DFT results

hybrid DFT (HSE06) run on Ba2PdAu3Ga4 [P-4m2, No. 115] finished: DOS within ~0.4 eV of EF = 0.439 states/eV per atom
HISS run on MgY2Ag5 [I4/mmm, No. 139] finished: DOS within ~0.4 eV of EF = 0.417 states/eV per atom
hybrid DFT (HSE06) run on Ti5GeSb2 [C2/c, No. 15] finished: DOS within ~0.4 eV of EF = 0.556 states/eV per atom
hybrid DFT (HSE06) run on Hf4ZnN2S [P-6m2, No. 187] finished: DOS within ~0.4 eV of EF = 0.244 states/eV per atom
hybrid DFT (HSE06) run on Au4In5Sn3 [Fmm2, No. 42], neutral V_Au defect, supercell size: 24 atoms (remark: doubtful) finished: DOS within ~0.4 eV of EF = 0.301 states/eV per atom
DFT (LDA) run on NbMo3S4Se4 [Cm] finished: DOS within ~0.4 eV of EF = 0.332 states/eV per atom
HSEsol run on Sr2Cu3NiAs4 [P-4m2, No. 115], neutral Ni_Cu defect (4-fold site), supercell size: 30 atoms finished: DOS within ~0.4 eV of EF = 0.336 states/eV per atom
r2SCAN+SOC run on Y3Pd8Cu [Cm, No. 8], neutral V_Pd defect (site 2 of 4), supercell size: 36 atoms finished: DOS within ~0.4 eV of EF = 0.451 states/eV per atom
DFT (r2SCAN) run on HfNb3CN2 [C2, No. 5], Mo_Nb defect (site 3 of 3), 1/15 substitution finished: DOS within ~0.4 eV of EF = 0.385 states/eV per atom
AM05 run on Pt4Cu3Al [C2/m, No. 12] finished: DOS within ~0.4 eV of EF = 0.443 states/eV per atom
DFT (PBEsol) run on Ca2ScRh7P3 [I-4m2, No. 119], neutral V_Rh defect (site 2 of 4), supercell size: 26 atoms finished: DOS within ~0.4 eV of EF = 0.617 states/eV per atom
hybrid DFT (HSE06) run on TiNb2Al2 [P4/mbm, No. 127], neutral H_i defect, supercell size: 30 atoms finished: DOS within ~0.4 eV of EF = 0.466 states/eV per atom
DFT (r2SCAN) run on Zr2S3 [C2/m] finished: DOS within ~0.4 eV of EF = 0.415 states/eV per atom
hybrid DFT (HSE06) run on Ba2AgZn7 [P-4m2, No. 115], Cd_Zn defect (site 3 of 5), 1/28 substitution finished: DOS within ~0.4 eV of EF = 0.545 states/eV per atom
DFT (LDA) run on ordered Na0.5Li0.5FeP [P4mm, No. 99], Sb_P defect (site 2 of 2), 1/8 substitution finished: DOS within ~0.4 eV of EF = 0.564 states/eV per atom
DFT (PBEsol) run on Y2PtSi [Amm2, No. 38], neutral V_Pt defect, supercell size: 24 atoms finished: DOS within ~0.4 eV of EF = 0.649 states/eV per atom
hybrid DFT (HSE06) run on Nb2MoCN2 [P3m1, No. 156] finished: DOS within ~0.4 eV of EF = 0.117 states/eV per atom
SOGGA run on Rb2NbCl6 [Fm-3m, No. 225], S_Cl defect, 1/24 substitution finished: DOS within ~0.4 eV of EF = 0.683 states/eV per atom
r2SCAN+SOC run on tetragonal YC2 [I4/mmm, No. 139], Ge_C defect, 1/16 substitution finished: DOS within ~0.4 eV of EF = 0.258 states/eV per atom
DFT (PBEsol) run on FeMn5Pt4 [Amm2, No. 38] (remark: doubtful) finished: DOS within ~0.4 eV of EF = 0.866 states/eV per atom, degree of spin polarisation around EF = 21.65 %, highest spin magnetic moment among all atomic sites = 3.669 Bohr magnetons
hybrid DFT (HSE06) run on Ba3FeBi2O9 [P-3m1, No. 164], neutral V_O defect (next to 2 Bi), supercell size: 30 atoms finished: DOS within ~0.4 eV of EF = 0.074 states/eV per atom, degree of spin polarisation around EF = 24.17 %, total magnetic moment per cell = 8.527 Bohr magnetons, highest spin magnetic moment among all atomic sites = 3.919 Bohr magnetons
r2SCAN-L run on Ba3Pd7Ag2 [C2/m] finished: DOS within ~0.4 eV of EF = 0.290 states/eV per atom
HISS run on BaMg2AuZn [I4mm, No. 107], neutral V_Mg defect, supercell size: 25 atoms finished: DOS within ~0.4 eV of EF = 0.545 states/eV per atom
DFT (r2SCAN) run on Mg3Pd [P6_3cm, No. 185], neutral Mg_Pd defect, supercell size: 24 atoms finished: DOS within ~0.4 eV of EF = 0.380 states/eV per atom
optB88-vdW run on Ti2CoNi [Amm2, No. 38] finished: DOS within ~0.4 eV of EF = 0.913 states/eV per atom
HSE12 run on BaCu3S3 [R-3, No. 148] finished: DOS within ~0.4 eV of EF = 0.409 states/eV per atom
DFT (r2SCAN) run on BaPdAlSi2 [I-4m2], Rb substituting for Ba, 1 in 5 finished: DOS within ~0.4 eV of EF = 0.281 states/eV per atom
hybrid DFT (HSE06) run on Mg2ZnGa9 [P4/mmm, No. 123] finished: DOS within ~0.4 eV of EF = 0.310 states/eV per atom
hybrid DFT (HSE06) run on SrLa2Bi9 [P4/mmm, No. 123] finished: DOS within ~0.4 eV of EF = 0.452 states/eV per atom
hybrid DFT (HSE06) run on Pt2Ge [I4/mmm, No. 139], neutral V_Pt defect, supercell size: 24 atoms finished: DOS within ~0.4 eV of EF = 0.251 states/eV per atom
DFT (PBEsol) run on Pt3CuAl6 [P3m1, No. 156] finished: DOS within ~0.4 eV of EF = 0.185 states/eV per atom
SOGGA run on LaRuRhSiP [C2, No. 5] finished: DOS within ~0.4 eV of EF = 0.452 states/eV per atom, energy of mixing ΔE_mix (reference states: LaRu2SiP and LaRh2SiP, both in space group I4mm) = -3.019 meV/atom